rhombohedral HgInPTe in R3m
functional: PBEsol
volume: 29 Å³/atom

ZnPbSn2P3Sb in P1, +1% biaxial strain in the (100) plane, other dimensions held
functional: r2SCAN
remark: without LO-TO splitting
highest zone-center phonon: 325 cm-1

rhombohedral vanadium palladium nitride (V₂PdN) in R3m
functional: PET-OMAD-S (machine-learned potential)
bulk modulus: 216 GPa

BaAl2H2 in P-3m1
functional: PBEsol
bulk modulus: 43 GPa